Computed values

K$_{2}$PbCu$_{2}$Br$_{6}$ (space group #12) by r2SCAN+rVV10 -> enthalpy of formation -1.08 eV atom⁻¹
Y$_{2}$RhP (space group #38) by r2SCAN meta-GGA -> enthalpy of formation -1.28 eV atom⁻¹
Zr2VFe5B2 (space group P4/mbm) by r2SCAN meta-GGA -> enthalpy of formation -0.23 eV atom⁻¹
Na$_{2}$LiRhH$_{4}$ (space group #63) by r2SCAN meta-GGA -> enthalpy of formation -0.37 eV atom⁻¹
MoB$_{2}$ (space group #194) by r2SCAN meta-GGA -> enthalpy of formation -0.45 eV atom⁻¹; vs expt.: MoB2 (phase not stated): formation enthalpy -23 kcal/mol (298 K)
ScGeO (space group #129) by r2SCAN meta-GGA -> enthalpy of formation -2.25 eV atom⁻¹
Sr$_{3}$LaSb$_{3}$ (space group #9) by r2SCAN+rVV10 -> enthalpy of formation -1.36 eV atom⁻¹
Ag3Zn (space group C2/m) by r2SCAN meta-GGA -> enthalpy of formation -0.01 eV atom⁻¹
RaAg$_{2}$GeSe$_{4}$ (space group #23) by r2SCAN+rVV10 -> enthalpy of formation -0.82 eV atom⁻¹
Hf$_{2}$ZrNi$_{3}$PdAs$_{4}$ (space group #6) by r2SCAN meta-GGA -> enthalpy of formation -0.82 eV atom⁻¹
Ag$_{3}$Ni$_{2}$F$_{7}$ (space group #139) by r2SCAN+U -> enthalpy of formation -1.72 eV atom⁻¹
PdPt$_{3}$Zn$_{4}$ (space group #139) by r2SCAN meta-GGA -> enthalpy of formation -0.63 eV atom⁻¹
Zn$_{2}$Pt$_{2}$O$_{7}$ (space group #227) by r2SCAN meta-GGA -> enthalpy of formation -0.83 eV atom⁻¹
Ti$_{4}$NbFe$_{5}$ (space group #123) by r2SCAN meta-GGA -> enthalpy of formation -0.15 eV atom⁻¹
BaFeO$_{4}$ (space group #62) by r2SCAN+U -> enthalpy of formation -1.72 eV atom⁻¹
AgRhF$_{5}$ (space group #15) by r2SCAN meta-GGA -> enthalpy of formation -1.60 eV atom⁻¹
K$_{2}$CeAs$_{2}$O$_{6}$ (space group #164) by r2SCAN meta-GGA -> enthalpy of formation -2.19 eV atom⁻¹
MnCu15Au4 (space group P4/mmm) by r2SCAN meta-GGA -> enthalpy of formation -0.04 eV atom⁻¹
LaNiRhB2C (space group I-4m2) by r2SCAN meta-GGA -> enthalpy of formation -0.60 eV atom⁻¹
V$_{5}$Mn (space group #65) by r2SCAN meta-GGA -> enthalpy of formation -0.06 eV atom⁻¹
CsKPo$_{4}$ (space group #123) by r2SCAN+rVV10 -> enthalpy of formation -0.63 eV atom⁻¹
RbMgFe$_{2}$Cl$_{8}$ (space group #12) by r2SCAN+U+rVV10 -> enthalpy of formation -1.51 eV atom⁻¹
Ba$_{6}$In$_{5}$ (space group #71) by r2SCAN meta-GGA -> enthalpy of formation -0.49 eV atom⁻¹
NiPdZnGa (space group #216) by r2SCAN meta-GGA -> enthalpy of formation -0.42 eV atom⁻¹
Ta$_{2}$V$_{4}$Ge$_{3}$C$_{3}$ (space group #15) by r2SCAN meta-GGA -> enthalpy of formation -0.53 eV atom⁻¹
RbAg$_{2}$AsS$_{4}$ (space group #23) by r2SCAN+rVV10 -> enthalpy of formation -0.46 eV atom⁻¹
Mg$_{3}$Si$_{2}$O$_{5}$(OH)$_{4}$ (space group #185) by r2SCAN+rVV10 -> enthalpy of formation -2.46 eV atom⁻¹; vs expt.: Mg3Si2O5(OH)4 (phase not stated): formation enthalpy -1043.3 kcal/mol (298 K)
Ba$_{6}$Bi$_{2}$Te$_{3}$O$_{18}$ (space group #71) by r2SCAN meta-GGA -> enthalpy of formation -2.15 eV atom⁻¹
Sr$_{2}$AuP (space group #160) by r2SCAN+rVV10 -> enthalpy of formation -0.97 eV atom⁻¹
MnW(PO$_{4}$)$_{2}$ (space group #11) by r2SCAN+U -> enthalpy of formation -2.30 eV atom⁻¹
Na$_{5}$GdMo$_{4}$O$_{16}$ (space group #88) by r2SCAN meta-GGA -> enthalpy of formation -2.41 eV atom⁻¹
C$_{15}$H$_{8}$Cl$_{4}$N$_{2}$O (space group #2) by r2SCAN+rVV10 -> enthalpy of formation -0.12 eV atom⁻¹